First-principles data

According to HSE06 on r2SCAN geometries, an O atom (bonded to 1 In and 2 Zn; 3.57 Å from the defect) at an O vacancy holding one H (charge -1; as H on metal; the missing O was bonded to 1 In, 1 Ga and 1 Zn; nearest metals In at 2.0 Å, Zn at 2.0 Å, Ga at 2.0 Å, Ga at 3.0 Å and Zn at 3.7 Å) in a-InGaZnO<sub>4</sub> at a low density of 4.75 g/cm³ (remark: such values missed their lab check; a learned potential made the glass; it may ionize in a larger cell; metals trap two of the electrons, and in HSE06 such forms are almost never as stable as charge +1) has a ¹⁷O quadrupolar coupling constant C_Q of 5.84 MHz.